Calculated properties

PBE0-D3(BJ)//ωB97X-D3(BJ) gives the gas-phase dissociative ionization e⁻ + PH2(NHMe) → PH(NHMe) + H⁺ + 2 e⁻ (remark: not checked against measurements) a thermochemical onset at 0 K of 16.69 eV.
r2SCAN-D4//ωB97X-D3(BJ) predicts that the gas-phase dissociative ionization e⁻ + AlCl3(PMe3) → AlCl3 + PMe3⁺ + 2 e⁻ (remark: not checked against measurements) has a thermochemical onset at 0 K of 9.14 eV.
CCSD(T)//ωB97X-D3(BJ) gives the gas-phase dissociative ionization e⁻ + α-terpinene → C9H13 (SMILES C[CH]C1=CC=C(C)CC1) + CH3⁺ + 2 e⁻ (parent molecule: 1-isopropyl-4-methyl-1,3-cyclohexadiene) a thermochemical onset at 0 K of 12.70 eV.
r2SCAN-D4//ωB97X-D3(BJ) predicts that the gas-phase ion-pair formation e⁻ + PtMe(cod) → Pt(cod)⁺ + CH3⁻ + e⁻ (cod: 1,5-cyclooctadiene) (remark: not checked against measurements) has a thermochemical onset at 0 K of 8.72 eV.